Formula & Case & Method & Remark & Pt–C bond length [angstrom] & Shortest Pt–Ru bond length to the surface [angstrom] & max. Pt-Ru bond length (adsorbate-substrate) [angstrom] & Height along the surface normal, measured from the adsorbate-free slab's topmost heavy atom [angstrom] \\
\hline
bare Ru(0001) & Pt atom (in C2H6Pt; bonded to 2 C, and to 3 Ru of the surface) of reacted Pt(MeCp)Me3 (split into C2H6Pt (on Ru), C6H7 (on Ru) and CH3 (on Ru)), coverage 0.99 per nm² & r²SCAN+rVV10 & other products may be lower & 2.05 & 2.52 & 2.97 & 2.1 \\